DFT results

Task: estimate the r²SCAN result for the Bi_Se defect (4-fold site) in Sr2SnSe4 [Ama2] (1 in 16).
Answer: computed widest gap near the Fermi level 0.720 eV and computed gap between filled and empty levels 0.720 eV

Task: estimate the PBEsol result for the Cl_O defect (4-fold site) in RbFeS2O8 [P-3] (1 in 24) (remark: not the ground state).
Answer: computed widest gap near the Fermi level 1.286 eV and computed gap between filled and empty levels 0.000 eV

Task: estimate the HSE06 result for NaAg2InCl6 [R3].
Answer: computed widest gap near the Fermi level 3.509 eV and computed gap between filled and empty levels 3.509 eV

Q: What does HSE06 give for K6Cd6OCl17 [C2] (remark: doubtful)?
A: The computed widest gap near the Fermi level is 2.803 eV.